Compound; Symmetry; System; Theory; Result
In₃Al₂YTe₆; C2/m; -; mBEEF; near-Fermi-level density of states (DOS, window half-width ≈ 0.4 eV) 0.177 states/eV per atom
Mg6CrMnO8; P4/mmm; neutral Mg vacancy (site 1 of 3), 32-atom cell; r2SCAN+rVV10; "near-Fermi-level density of states (DOS, window half-width ≈ 0.4 eV) 0.064 states/eV per atom; spin polarisation of the electronic states near the Fermi level 100 %; net spin magnetisation per cell 16 μ_B; maximum local spin moment 4.185 μ_B"